Computed values

- tetragonal La47NbAl16 (I4/mmm, no. 139), NSP calculation: DFT-r2SCAN ρ 5.97 g/cm^3, cohesive energy E_c 4.09 eV atom⁻¹, density of states at the Fermi level 1.115 per eV per atom
- cubic TaRhGe (F-43m, no. 216): DFT-r2SCAN formation energy -0.62 eV atom⁻¹